NbSnS4 (C2/m)
functional: PBE+D3(BJ)
formation energy per atom: -0.78 eV per atom

wurtzite AlSb (P6₃mc)
functional: DFT (LDA)
remark: doubtful: it includes the strain energy of another functional's geometry
formation energy per atom: -0.14 eV per atom
experiment: AlSb (cubic, F-43m): formation enthalpy = -50.2 kJ/mol (298 K)

GeSb2SeTe3 (R3m)
functional: r²SCAN+rVV10
remark: doubtful: it includes the strain energy of another functional's geometry
formation energy per atom: -0.12 eV per atom

Hf2ZrTi2N5 (I4/mmm)
functional: DFT (LDA)
formation energy per atom: -2.15 eV per atom